First-principles data

strontium zirconate (space group Pm3̄m, No. 221) (same cell size and shape as SrTiO₃) was studied in PBE (remark: doubtful), where its hole mass (harmonic mean over directions) equals 0.577 m_e. Ge₅Si₉ (space group R3m, No. 160) was studied in MACE-MPA-0 (machine-learned potential) (remark: without LO-TO splitting), where its highest zone-center phonon frequency equals 412 cm-1.